Simulation summary

According to r²SCAN, CsPdBr3 in C2/m (biaxial ε_∥ = +3%, (100) plane) has a maximum first-shell bond length around bromine of 2.466 angstrom and a strain along the (100) plane normal of -3.039 %.
At the HSE06 level, Fr2Mn2BrCl5 in Amm2 (+0.8% uniaxial strain along [100]) (remark: not the ground state) shows a maximum first-shell bond length around bromine of 2.723 angstrom.